Sn3Si2C3 (space group Amm2)
functional: DFT (PBE)
theoretical bandgap: 0.00 eV

PbTiO2Se (space group P4mm)
functional: GW (G0W0@LDA)
theoretical bandgap: 1.86 eV

CaCu5-type SrCu5, +1.5% biaxial strain in the (0001) plane
functional: AM05
theoretical bandgap: 0.00 eV

ordered AlP0.5Sb0.5 (space group P-4m2)
functional: PBE+D3(BJ)
theoretical bandgap: 0.63 eV

CdHg2Se3 (space group C222)
functional: DFT (PBEsol)
theoretical bandgap: 0.00 eV

Na6ZnGe2 (space group C2/m)
functional: optB88-vdW
theoretical bandgap: 0.00 eV

Li4SrSe2I2 (space group P4/mmm), +2% uniaxial strain along [110]
functional: HSEsol
theoretical bandgap: 3.00 eV

ordered Sc0.8Al0.2N (space group C2/m)
functional: DFT (r2SCAN)
theoretical bandgap: 0.63 eV

PbHgSSe (space group P4/mmm)
functional: hybrid DFT (HSE06)
theoretical bandgap: 0.00 eV

Mg2ZnCl6 (space group C2/m)
functional: r²SCAN+rVV10
theoretical bandgap: 5.32 eV

In2GaAlAs4 (space group Cm)
functional: DFT (PBE)
remark: doubtful: the gap is so narrow that the bands may be crossed or inverted
theoretical bandgap: 0.04 eV

Ta3Nb3Ru2C4 (space group P-3m1), -1% uniaxial strain along [1-100]
functional: DFT (PBE)
theoretical bandgap: 0.00 eV